Simulation summary

## (0 0 1) AlAg surface (Fd-3m), film 10.0 angstroms in thickness
PBEsol results
work function φ: 4.5 eV

## (1 1 0) ScSbSe surface (P4/nmm), film 13.4 angstroms in thickness
r2SCAN+rVV10 results
work function φ: 3.9 eV

## (10-11) Fe6MnGe6 surface (P6/mmm), film 3.8 angstroms in thickness
PBEsol results
work function φ: 4.6 eV

## (1 1 0) Zn3AuIr2 surface (P4/mmm), film 8.7 angstroms in thickness
WC results
work function φ: 5.1 eV

## TiZr2Te6 (C2/m), two-dimensional (2D) nanosheet, thickness 1 layer
LDA results
work function φ: 5.1 eV

## (11-20) Au6SrGe surface (R-3m), film 10.3 angstroms in thickness
WC results
work function φ: 4.5 eV

## (0 1 0) PdIrNb2Si2 surface (Pmc2_1), film 7.3 angstroms in thickness
r2SCAN+D3(BJ)-ATM results
work function φ: 4.5 eV

## (1 1 1) AlY3 surface (Pm-3m), film 10.9 angstroms in thickness
r2SCAN+rVV10 results
work function φ: 3.6 eV

## (0 0 1) Cu3AuPd surface (C2/c), film 4.3 angstroms in thickness
PBEsol results
work function φ: 5.2 eV

## (10-10) Ag5Se surface (P-62m), film 17.5 angstroms in thickness
r2SCAN results
work function φ: 5.1 eV

## (11-20) Cu2NiSr surface (R3m), film 6.2 angstroms in thickness
PBEsol results
work function φ: 3.6 eV

## Au2MgCa, (10-10)-oriented slab, ~9 Å thick, indexed on the ordered crystal's axes, outermost Au replaced by Zn
HSE06 results
work function φ: 3.4 eV

## (1 0 0) Al5Cu3 surface (C2/m), film 4.6 angstroms in thickness
MS-PBEl results
work function φ: 4.2 eV

## InBaP, (100)-oriented slab, ~8 Å thick, indexed on the ordered crystal's axes, outermost Ba replaced by Sr
HSE06 results
remark: doubtful
work function φ: 3.7 eV

## (1 1 0) Ag4PdCa5 surface (P4/mmm), film 10.2 angstroms in thickness
r2SCAN results
work function φ: 2.8 eV

## (0 0 1) Pt4BaSi4 surface (I4/m), film 4.6 angstroms in thickness
HSE06 results
work function φ: 4.9 eV